First-principles data

| Compound | Symmetry | Case | Functional | Result |
|---|---|---|---|---|
| Al₂CaGe₂O₈ | No. 147 | (101̄0) surface, terminated by half a plane of CaO₂ over AlGeO | r2SCAN | filled surface states above valence top 0.88 eV; empty surface states below conduction bottom 0.13 eV; tensile surface stress averaged over directions 2.1 N/m |
| CdCuAgSiTe₄ | No. 82 | Ag-site Sr (Sr(Ag)) | HSE06 | transition level above valence band (+1/0) 1.15 eV; transition level below conduction band (+1/0) 0.01 eV |